Simulation summary

According to PBE+D3(BJ), ZrPb3S4Se4 (P3m1) (on the lattice of ZrSn3S4Se4) has a nearest-neighbor distance averaged over all atoms of 2.705 Å and a ⟨dNN⟩ (Pb site, 6-fold coordination) of 2.747 Å.
At the r²SCAN level, rhombohedral ordered Ta₀.₅Nb₀.₅Si (#166) (using the TaMoSi₂ cell parameters) shows a nearest-neighbor distance averaged over all atoms of 2.530 Å and a ⟨dNN⟩ (Nb site, 6-fold coordination) of 2.532 Å.
According to DFT-LDA, rhombohedral titanium niobium nitride (Ti₃Nb₂N₅) (#166) (under +1.2% shear between [112̄0] and [0001]) has a nearest-neighbor distance averaged over all atoms of 2.098 Å, a shortest Nb nearest-neighbour distance of 2.166 Å and a d_max from Nb to its first coordination shell of 2.188 Å.
According to GGA-PBE, wurtzite-derived ZnSiN₂ (under +4.5% shear between [010] and [001]) has a nearest-neighbor distance averaged over all atoms of 1.827 Å, a shortest N nearest-neighbour distance of 1.738 Å and a d_max from N to its first coordination shell of 1.771 Å.
According to GGA-PBEsol, AlInGa4P4As2 (Cm) (+2% biaxial strain in the (100) plane, other dimensions held) has a nearest-neighbor distance averaged over all atoms of 2.421 Å, a shortest Al nearest-neighbour distance of 2.431 Å and a d_max from Al to its first coordination shell of 2.468 Å.
At the GGA-PBEsol level, orthorhombic perovskite LaScO₃ (+3% axial strain along [001] at fixed cross-section) shows a nearest-neighbor distance averaged over all atoms of 2.170 Å, a shortest La nearest-neighbour distance of 2.404 Å and a d_max from La to its first coordination shell of 2.908 Å.
According to GGA-PBEsol, cubic ordered Sn₀.₂₅Si₀.₇₅C (#215) (ε_biax = +1% in the (111) plane, all other strains zero) has a nearest-neighbor distance averaged over all atoms of 1.945 Å, a shortest Si nearest-neighbour distance of 1.920 Å and a d_max from Si to its first coordination shell of 1.932 Å.
At the PBE+D3(BJ) level, Ba3B (P63/mcm) (on the lattice of Ba3C) shows a nearest-neighbor distance averaged over all atoms of 2.943 Å and a ⟨dNN⟩ (B site, 6-fold coordination) of 2.943 Å.
At the GGA-PBEsol level, ZnCu (P4mm) (on the lattice of MgCu) shows a nearest-neighbor distance averaged over all atoms of 2.613 Å and a mean first-shell distance ⟨R⟩ for the Zn site of 2.859 Å.
According to PBE+D3(BJ), montroydite (HgO) (#62) (under +0.75% shear between [001] and [100]) has a nearest-neighbor distance averaged over all atoms of 2.066 Å, a shortest Hg nearest-neighbour distance of 2.065 Å and a d_max from Hg to its first coordination shell of 2.073 Å.
At the rev-vdW-DF2 level, trigonal ordered WVSe₁.₅Te₂.₅ (#156) (using the W₂Mo₂Se₃Te₅ cell parameters) shows a nearest-neighbor distance averaged over all atoms of 2.618 Å and a ⟨dNN⟩ (V site, 6-fold coordination) of 2.600 Å.
According to GGA-PBE, a two-dimensional (2D) nanosheet of Zr₃SSe₅ (using the Pt₃SSe₅ cell parameters) has a nearest-neighbor distance averaged over all atoms of 2.641 Å, a thickness between the outermost atoms of 3.261 Å and a ⟨dNN⟩ (Zr site, 6-fold coordination) of 2.668 Å.
According to GGA-PBEsol, rhombohedral sodium chromium selenide (NaCrSe₂) (#166) (+1.5% axial strain along [11̄00] at fixed cross-section) has a nearest-neighbor distance averaged over all atoms of 2.642 Å, a shortest Cr nearest-neighbour distance of 2.535 Å and a d_max from Cr to its first coordination shell of 2.549 Å.
At the GGA-PBE level, Cu3Au-type ScPt₃ (using the TiPt₃ cell parameters) shows a nearest-neighbor distance averaged over all atoms of 2.791 Å and a ⟨dNN⟩ (Sc site, 12-fold coordination) of 2.791 Å.
According to GGA-PBEsol, rhombohedral ordered Mg₀.₅Zn₀.₅Se (#160) (+1.5% axial strain along [112̄0] at fixed cross-section) has a nearest-neighbor distance averaged over all atoms of 2.480 Å, a shortest Se nearest-neighbour distance of 2.446 Å and a d_max from Se to its first coordination shell of 2.588 Å.
According to GGA-PBEsol, trigonal indium gallium phosphide (In₂GaP₃) (#156) (ε_biax = +1.5% in the (0001) plane, all other strains zero) has a nearest-neighbor distance averaged over all atoms of 2.469 Å, a shortest P nearest-neighbour distance of 2.364 Å and a d_max from P to its first coordination shell of 2.562 Å.
At the GGA-PBE level, a sheet of Ge2NBr shows a nearest-neighbor distance averaged over all atoms of 2.159 Å, a thickness between the outermost atoms of 6.717 Å, a unit-cell parameter a of 3.508 Å, a unit cell dimension b of 5.196 Å and a ⟨dNN⟩ (Br site, 2-fold coordination) of 2.644 Å.
At the GGA-PBE level, tetragonal HfSiO₄ (#115) (P = 20 GPa) (remark: doubtful) shows a nearest-neighbor distance averaged over all atoms of 1.863 Å.
At the GGA-PBEsol level, orthorhombic strontium lead hafnium oxide (SrPbHf₂O₆) (#38) (-2.4% axial strain along [010] at fixed cross-section) shows a nearest-neighbor distance averaged over all atoms of 2.135 Å, a shortest O nearest-neighbour distance of 2.016 Å and a d_max from O to its first coordination shell of 2.147 Å.
According to GGA-PBEsol, a sheet of Bi2Te2Se (+1% biaxial strain in its plane) has a nearest-neighbor distance averaged over all atoms of 3.046 Å, a thickness between the outermost atoms of 7.128 Å, a shortest Bi nearest-neighbour distance of 3.037 Å and a d_max from Bi to its first coordination shell of 3.080 Å.
At the GGA-PBEsol level, cubic Ti-Au compound TiAu (#221) (using the TiPt cell parameters) shows a nearest-neighbor distance averaged over all atoms of 2.718 Å and a ⟨dNN⟩ (Au site, 8-fold coordination) of 2.718 Å.
According to GGA-PBEsol, triclinic CsSb₂Se₄ (#2) (ε_biax = +3% in the (001) plane, all other strains zero) has a nearest-neighbor distance averaged over all atoms of 2.727 Å, a shortest Cs nearest-neighbour distance of 3.645 Å and a d_max from Cs to its first coordination shell of 4.427 Å.
According to PBE+D3(BJ), trigonal iridium telluride (IrTe₂) (#164) (ε_biax = +3% in the (0001) plane, all other strains zero) has a nearest-neighbor distance averaged over all atoms of 2.687 Å, a shortest Te nearest-neighbour distance of 2.687 Å and a d_max from Te to its first coordination shell of 2.687 Å.
According to GGA-PBE, orthorhombic ordered CdSnS₁.₅Te₀.₅ (#47) (using the Pb₂Sn₂S₃Te cell parameters) has a nearest-neighbor distance averaged over all atoms of 2.984 Å and a ⟨dNN⟩ (Cd site, 6-fold coordination) of 3.045 Å.